Computed values

formula  system  functional  remark  interatomic distance d(Se-Cl) [Å]  interatomic distance d(Se-N) [Å]  angle Cl-Se-N [°]
gaseous SeCl(NHtBu)⁺  doublet, cation of: (tert-butylamido)chloroselenium  ωB97X-D3(BJ)  the ion is at best metastable  2.097  1.756  98